| formula | symmetry | case | method | remark | result |
|---|---|---|---|---|---|
| monoclinic CdSn5TeS5 | Cm | - | GW (G0W0@r²SCAN) | - | theoretical energy band gap 1.03 eV |
| RhAl6Ge2 | P31m | neutral Al vacancy (11-fold site), 54-atom cell | HSE06 | - | DOS within ~0.4 eV of E_F 0.187 states/eV per atom |
| rhombohedral Nb3Mo3Pt2 | R32 | - | SevenNet-0 (machine-learned potential) | - | VRH shear modulus G 41.66 GPa; VRH-averaged elastic modulus E 117.9 GPa; highest Γ-point phonon frequency of the simulation cell 226.2 cm-1; mixing enthalpy with respect to Pm-3n Mo3Pt and Pm-3n Nb3Pt -71.65 meV atom⁻¹; Voigt-Reuss-Hill Poisson ratio ν_VRH 0.415; longitudinal wave velocity of the polycrystalline aggregate 4.906 km/s |
| triclinic Ni3Si4 | P-1 | neutral Ni-site vacancy (8-fold site), 35-atom supercell, Ni-rich conditions | LDA | doubtful: it includes the strain energy of another functional's geometry | E_f 2.59 eV |
| monoclinic Y6CSe5(010) surface | C2/m | film thickness 5.9 Å | r2SCAN | - | E_surf 0.89 J/m^2 |
| orthorhombic IrRuCo2Ni4Al8 | Fmm2 | - | r2SCAN | doubtful: the average over energy may be far from the value at the Fermi level itself, and can even change the other way | DOS within ~0.4 eV of E_F 0.333 states/eV per atom |
| hexagonal IrZn2Ge | P63/mmc | - | v2-sregTM | - | DOS within ~0.2 eV of E_F 0.193 states/eV per atom |
| monoclinic CrTe2I | C2/m | two-dimensional structure, layer count 2 | HISS | - | ionization potential 5.81 eV |